First-principles data

Crystal, Space group, Case, Method, Remark, Result
HfS2, -, atomically thin sheet, DFT (PBE), -, lowest Γ-point phonon frequency excluding acoustic modes (imaginary reported as negative) 142.5 cm^-1
alpha-NiS, P63/mmc, +1.2% shear strain between [11-20] and [1-100], CHGNet 0.3.0 (machine-learned potential), -, lowest Γ-point phonon frequency excluding acoustic modes (imaginary reported as negative) -129.1 cm^-1
antifluorite Rb2S, -, -, PBE+D2, -, lowest Γ-point phonon frequency excluding acoustic modes (imaginary reported as negative) 87.82 cm^-1; one-third of the trace of the high-frequency dielectric tensor 3.206; isotropically averaged refractive index n(λ → ∞) 1.790; Δn (ne − no) 0.000
CdSe, P63/mmc, -, DFT (PBE), -, lowest Γ-point phonon frequency excluding acoustic modes (imaginary reported as negative) 51.86 cm^-1
Ba2VTaO6, P4/mmm, -, MACE-MPA-0 (machine-learned potential), -, lowest Γ-point phonon frequency excluding acoustic modes (imaginary reported as negative) 73.15 cm^-1
IrO2, Pa-3, -1% (111) biaxial strain, DFT (PBEsol), -, lowest Γ-point phonon frequency excluding acoustic modes (imaginary reported as negative) 190.1 cm^-1
Sc3AlN4, Cmmm, "+2% strain along [001], no Poisson relaxation", DFT (r2SCAN), -, lowest Γ-point phonon frequency excluding acoustic modes (imaginary reported as negative) 162.4 cm^-1
Zr2Ni, I4/mcm, at 4 GPa, PET-OMAD-S (machine-learned potential), -, lowest Γ-point phonon frequency excluding acoustic modes (imaginary reported as negative) 105.6 cm^-1
HfZrGe2O8, I-4m2, -1.5% (001) biaxial strain, DFT (PBEsol), -, lowest Γ-point phonon frequency excluding acoustic modes (imaginary reported as negative) 65.66 cm^-1; one-third of the trace of the high-frequency dielectric tensor 4.414; isotropically averaged refractive index n(λ → ∞) 2.101; Δn (ne − no) 0.105
InGaTe2, P63mc, -, SevenNet-l3i5+D3(BJ) (machine-learned potential), -, lowest Γ-point phonon frequency excluding acoustic modes (imaginary reported as negative) 15.92 cm^-1
MgBe2N2, P-3m1, -, DFT (r2SCAN), -, lowest Γ-point phonon frequency excluding acoustic modes (imaginary reported as negative) 329.3 cm^-1; one-third of the trace of the high-frequency dielectric tensor 4.370; isotropically averaged refractive index n(λ → ∞) 2.090; Δn (ne − no) 0.060
Si3Ge5, P-43m, +1% (001) biaxial strain, Tersoff (force field), -, lowest Γ-point phonon frequency excluding acoustic modes (imaginary reported as negative) 167.6 cm^-1
NiAs-type NbS, P63/mmc, -, DFT (LDA), -, lowest Γ-point phonon frequency excluding acoustic modes (imaginary reported as negative) 158.9 cm^-1
HfNb2TaC4, R3m, -, PET-OMat-S (machine-learned potential), -, lowest Γ-point phonon frequency excluding acoustic modes (imaginary reported as negative) 94.90 cm^-1
RuAg2, Fm-3m, -, DFT (PBEsol), -, lowest Γ-point phonon frequency excluding acoustic modes (imaginary reported as negative) 136.1 cm^-1
CoCuAl2, P-6m2, -, DFT (PBE), -, lowest Γ-point phonon frequency excluding acoustic modes (imaginary reported as negative) 110.1 cm^-1
B2NP, P3m1, -, DFT (PBE), -, lowest Γ-point phonon frequency excluding acoustic modes (imaginary reported as negative) 274.6 cm^-1
InAlSb2, P-4m2, -, PBEsol+D3(BJ), -, lowest Γ-point phonon frequency excluding acoustic modes (imaginary reported as negative) 42.56 cm^-1
In3AsSb2, I-4m2, -, DFT (r2SCAN), -, lowest Γ-point phonon frequency excluding acoustic modes (imaginary reported as negative) 40.76 cm^-1
Cu2AuSn, F-43m, -, DFT (PBEsol), -, lowest Γ-point phonon frequency excluding acoustic modes (imaginary reported as negative) 95.30 cm^-1
PbGe2C, P-6m2, -, DFT (PBE), "doubtful: differences from other cells or methods may come from unequal k-meshes, smearings or other settings", lowest Γ-point phonon frequency excluding acoustic modes (imaginary reported as negative) 32.66 cm^-1
TiTa, Cmmm, uniaxial [100] strain of -1.6%, EAM (force field), -, lowest Γ-point phonon frequency excluding acoustic modes (imaginary reported as negative) 72.25 cm^-1
LaSrAlTiO6, F-43m, -, DFT (PBEsol), -, lowest Γ-point phonon frequency excluding acoustic modes (imaginary reported as negative) -134.2 cm^-1; one-third of the trace of the high-frequency dielectric tensor 5.235; isotropically averaged refractive index n(λ → ∞) 2.288; Δn (ne − no) 0.000
GeSiN2O, Cm, "-1.5% (001) biaxial strain, out-of-plane dimension fixed", DFT (PBE), -, lowest Γ-point phonon frequency excluding acoustic modes (imaginary reported as negative) 208.7 cm^-1
PbS2O5, P21/c, -, MACE-MPA-0 (machine-learned potential), doubtful: it relaxed to a cell whose proportions differ from the given one's by over 8%, lowest Γ-point phonon frequency excluding acoustic modes (imaginary reported as negative) 29.43 cm^-1
WMoS4, P-6m2, "+2% (0001) biaxial strain, out-of-plane dimension fixed", PBE+D3(BJ), -, lowest Γ-point phonon frequency excluding acoustic modes (imaginary reported as negative) 30.04 cm^-1
WGa3, I4/mmm, -, DFT (PBEsol), -, lowest Γ-point phonon frequency excluding acoustic modes (imaginary reported as negative) 109.0 cm^-1
SrCaF4, R-3m, +3% (0001) biaxial strain, DFT (PBEsol), -, lowest Γ-point phonon frequency excluding acoustic modes (imaginary reported as negative) 109.3 cm^-1
Li6MgI8, Fm-3m, -, PET-MAD-S 1.6 (machine-learned potential), -, lowest Γ-point phonon frequency excluding acoustic modes (imaginary reported as negative) 51.06 cm^-1
KMgLaH6, P3m1, -, MACE-MPA-0 (machine-learned potential), -, lowest Γ-point phonon frequency excluding acoustic modes (imaginary reported as negative) -238.4 cm^-1
Y2ScGaN4, R-3m, -, DFT (LDA), -, lowest Γ-point phonon frequency excluding acoustic modes (imaginary reported as negative) 80.23 cm^-1; one-third of the trace of the high-frequency dielectric tensor 10.42
SnHgS2, P4/mmm, -, vdW-DF-C09, -, lowest Γ-point phonon frequency excluding acoustic modes (imaginary reported as negative) 42.35 cm^-1